- MgNiO3 (space group Pnma): AM05 (remark: doubtful: it includes the strain energy of another functional's geometry) energy of formation -1.47 eV per atom
- Ti₆Ga₂Se (space group Fm3̄m, No. 225): r²SCAN energy of formation -0.36 eV per atom
- V₅Cr₄ (space group I4/mmm, No. 139): r²SCAN energy of formation 0.04 eV per atom
- Ge3Si2C (space group P3m1): GAM (remark: doubtful: it includes the strain energy of another functional's geometry) energy of formation 0.54 eV per atom
- CdSn₅Te₂S₄ (space group C2/m, No. 12): PBEsol energy of formation -0.36 eV per atom
- TiPd₅Cu₂ (space group I4/mmm, No. 139): HSE06 (remark: doubtful: it includes the strain energy of another functional's geometry) energy of formation -0.50 eV per atom
- Hf₅ZrB₃N₂ (space group P1, No. 1): PBEsol energy of formation -1.06 eV per atom
- Cs₂Sb (space group Pnma, No. 62): LDA (remark: doubtful: it includes the strain energy of another functional's geometry) energy of formation -0.48 eV per atom
- ScAl₅As₅Se (space group P1, No. 1): PBEsol energy of formation -0.47 eV per atom
- Cd₂OSe (space group I4̄2d, No. 122): r²SCAN energy of formation -0.92 eV per atom
- CoPd2PtSe6 (space group R-3): rVV10 (remark: doubtful: it includes the strain energy of another functional's geometry) energy of formation -0.17 eV per atom
- ordered Mg₆ZnAl₀.₅Ga₀.₅ (space group P4/mmm, No. 123): PBEsol energy of formation -0.02 eV per atom
- PdRuF6 (space group R-3): optB88-vdW (remark: doubtful: it includes the strain energy of another functional's geometry) energy of formation -1.69 eV per atom
- ordered Zr₂Cu₃Al₀.₅Ga₀.₅ (space group Fmm2, No. 42): PET-OMat-S (machine-learned potential) energy of formation -0.27 eV per atom
- Cu₅In (space group Cmmm, No. 65): PET-OMAD-S (machine-learned potential) energy of formation 0.02 eV per atom
- Sr₂PdAl (space group R3m, No. 160): PBEsol energy of formation -0.45 eV per atom